First-principles data

crystal, space group, case, theory, density of states within about 0.2 eV of the Fermi level [states/eV per atom]
cubic Co4GaSe8, No. 216, "(001)-oriented surface, 10.0 Å thin film", r2SCAN+rVV10, 0.415
ScTiIrNi, F-43m, "(110) surface, 4.4 Å film", DFT-PBEsol, 0.984
monoclinic ordered MoSi0.5Ge1.5, No. 8, "(010)-oriented surface, 4.9 Å thin film", DFT-PBEsol, 0.544
B2CaIr2, -, "(010)-oriented film, thickness ~9 Å, Sr replacing the outermost Ca atoms", BLYP, 0.418